DFT results

otherwise uncovered Si(001)-2×1 surface, one Ge atom buried just below the reacting site, reaction SiH3* → SiH2* + H* (decomposition of an adsorbed fragment; the group's H moves to a surface Si atom that is three or more bonds from its site) at the two atoms of one dimer (Si-SiH3 and Si-H), 2.36 nm² surface cell by r²SCAN+rVV10 (remark: a bare dimer is flat rather than buckled in some state) => length of the newly formed H-Si bond in the product 1.49 Å